Calculated properties

α-quartz SiO2(0001), bare and siloxane-reconstructed, band of the symmetric Si-C stretch of CH3 bonded to Si (mixed with the motion of the slab's own bonds; one mode per cell) at the reacting site after the step SiMe3(NMe2) → SiMe3* + NMe2*, 1.4 nm² surface cell by r2SCAN+rVV10 (remark: not checked against measurements; the product may have lower forms; less sure, as it couples to atoms that were held) → IR intensity per cell with the field normal to the surface 7.4 km/mol